Calculated properties

We ran DFT (r2SCAN) on ordered Ba₀.₅Sr₀.₅MnF₆ [#166] and found that its net spin moment is 0.38 μB per atom. When TaTi₃Mn₈Al₄ [#221] is calculated with DFT (PBEsol), the net spin moment is 0.68 μB per atom. When the (112̄0) facet of FeCo₃ [#166] (3.7 Å film) is calculated with hybrid DFT (HSE06), the net spin moment is 2.26 μB per atom. We ran HISS on the (311) facet of L12-ordered CrPt₃ (5.8 Å film) and found that its net spin moment is 0.88 μB per atom. We ran hybrid DFT (HSE06) on the (110) facet of Fe₅PtPd₃Ni [#99] (3.7 Å film) and found that its net spin moment is 1.92 μB per atom. We ran DFT (PBEsol) on the (100) surface of Fe2Co2Ni [I4mm] (6.1 Å film) and found that its net spin moment is 1.89 μB per atom. We ran DFT (r2SCAN) on ilmenite CoTiO₃ and found that its net spin moment is 0.60 μB per atom. We ran hybrid DFT (HSE06) on the (11-20) surface of KIrF6 [R-3m] (15.2 Å film) and found that its net spin moment is 0.25 μB per atom. We ran hybrid DFT (HSE06) on the (101̄0) facet of ScMnGe [#189] (22.6 Å film) and found that its net spin moment is 1.22 μB per atom. When a (100) thin film of ScCoC₂ (about 12 Å thick, with Fe for the outermost Co) is calculated with DFT (PBEsol), the net spin moment is 0.06 μB per atom. When the (101) surface of CrRu5Al4 [P4/mmm] (11.6 Å film) is calculated with DFT (PBEsol), the net spin moment is 0.00 μB per atom. We ran r2SCAN+SOC on the (110) facet of MoMn₂Ga [#225] (4.1 Å film) (remark: doubtful) and found that its net spin moment is 1.47 μB per atom. We ran hybrid DFT (HSE06) on the (101) surface of Ni5Cu [P4/mmm] (9.6 Å film) and found that its net spin moment is 0.69 μB per atom. We ran DFT (PBEsol) on a (110) thin film of Mg₂Sc₃Ni₂ (about 11 Å thick (on the ordered crystal's own axes), with Cd for the outermost Mg) and found that its net spin moment is 0.05 μB per atom. We ran TPSS on Ni₂AsPO₈ [#44] and found that its net spin moment is 0.17 μB per atom. When Co₅Al₃ [#65] is calculated with DFT-LDA, the net spin moment is 0.43 μB per atom. When Rh₃Ni₂Pt₂ [#63] is calculated with DFT (PBEsol), the net spin moment is 0.34 μB per atom. We ran DFT (PBEsol) on Fe₃PtNi₂ [#51] and found that its net spin moment is 1.60 μB per atom. We ran MS-B86bl on SnTaVS6 [Cm] and found that its net spin moment is 0.22 μB per atom. When the (110) facet of Mn₃Pt₂Ni₅ [#47] (6.3 Å film) is calculated with DFT-LDA, the net spin moment is 1.43 μB per atom. We ran TASK on Cs2MnBr6 [Fm-3m] and found that its net spin moment is 0.33 μB per atom. We ran DFT-LDA on Cs2KMoBr3Cl3 [Fmm2] and found that its net spin moment is 0.30 μB per atom. When a (101) thin film of Fe₂Co₂Pd (about 11 Å thick (on the ordered crystal's own axes), with Pt for the outermost Co) is calculated with DFT-LDA (remark: doubtful: the cells may differ in a second way, such as a distortion that only some of them made, so their differences needn't come from the stated change), the net spin moment is 1.71 μB per atom. We ran BLYP on the (010) facet of double perovskite Sr₂InReO₆ (8.6 Å film) and found that its net spin moment is 0.20 μB per atom.